Computed values

- Mn5Si3-type Zr5Si3 [P63/mcm], Ta substituting for Zr (8-fold site), 1 in 20: SCAN+rVV10 N(E) within ~0.4 eV of E<sub>F</sub> 0.486 states/eV per atom
- Ca4MgIn3 [R-3m]: v2-sregTM N(E) within ~0.4 eV of E<sub>F</sub> 0.505 states/eV per atom
- Mn2Rh6B [Fm-3m], neutral B vacancy, 36-atom cell: GGA-PBEsol N(E) within ~0.4 eV of E<sub>F</sub> 1.101 states/eV per atom, DOS spin polarization near E<sub>F</sub> 41.29 %, maximum local spin moment 3.431 μ_B
- Rb<sub>2</sub>Te<sub>5</sub> [C2/m], (110) facet, 13.5 Å slab: HSE surface energy σ 0.10 J/m²
- Pb<sub>2</sub>U [Cmmm], (100) facet, 4.5 Å slab: GGA-PBEsol (remark: doubtful: the result may have an error that comes from the set-up or the analysis) maximum local spin moment 1.186 μ_B
- Ti2MnIr2CoAl2 [P-4m2], Zn substituting for Mn, 1 in 4: r2SCAN+rVV10 (remark: doubtful) N(E) within ~0.4 eV of E<sub>F</sub> 0.336 states/eV per atom, DOS spin polarization near E<sub>F</sub> 33.65 %, M<sub>tot</sub> per cell 6.999 μ_B, maximum local spin moment 3.698 μ_B
- Pd<sub>6</sub>TaTe [P4/mmm], Pt<sub>Pd</sub> (next to 8 Pd and 4 Ta), sublattice concentration 1/24: GGA-PBEsol N(E) within ~0.4 eV of E<sub>F</sub> 0.537 states/eV per atom
- Hf<sub>4</sub>CN<sub>2</sub> [P1]: r2SCAN+rVV10+SOC (remark: doubtful: it includes the strain energy of another functional's geometry) formation energy per atom -1.47 eV atom⁻¹
- Ga<sub>4</sub>As<sub>3</sub>Bi [C2], In<sub>Ga</sub> (next to 2 As and 2 Bi), sublattice concentration 1/24: HSE (remark: doubtful: it includes the strain energy of another functional's geometry) energy of substitution 0.50 eV
- In3Ga3SeTe5 [Cm]: rVV10 (remark: doubtful: the gap is so narrow that the bands may be inverted) average electron effective mass 0.09 m_e
- SnPbSe<sub>2</sub>, neutral Pb<sub>Se</sub> (next to 3 Pb) in a sheet, 36 atoms/cell: r2SCAN+rVV10 M<sub>tot</sub> per cell 0.000 μ_B, maximum local spin moment 0.000 μ_B
- InCu<sub>3</sub>Ag [P-1], neutral v<sub>In</sub>, 30-atom supercell, referenced to the pure elements: HSE (remark: doubtful: it includes the strain energy of another functional's geometry) formation energy E<sub>f</sub> 1.30 eV
- Mo<sub>2</sub>Zr<sub>2</sub>C<sub>3</sub> [R3m], neutral v<sub>Mo</sub> (3-fold site), 28 atoms/cell: r2SCAN+D3(BJ)-ATM N(E) within ~0.4 eV of E<sub>F</sub> 0.475 states/eV per atom
- PtIrTiMg [I-4m2]: GGA-PBEsol N(E) within ~0.2 eV of E<sub>F</sub> 0.294 states/eV per atom, Fermi-surface average of v<sub>F</sub> 6.319 10⁵ m/s, G<sub>Hill</sub> 92.56 GPa, Hill Young's modulus E<sub>H</sub> 240.2 GPa, elastic constant C<sub>11</sub> 283.7 GPa, elastic constant C<sub>12</sub> 152.2 GPa
- ordered Mg<sub>0.4</sub>Zn<sub>0.6</sub>S [Imm2], (100) facet, 5.8 Å slab: r²SCAN calculated band-gap energy 3.31 eV
- SnGeO2 [P4/nmm], In substituting for Sn, 1 in 8: DD-RSH-CAM calculated highest occupied to lowest unoccupied eigenvalue gap 0.449 eV, M<sub>tot</sub> per cell 1 μ_B, maximum local spin moment 0.125 μ_B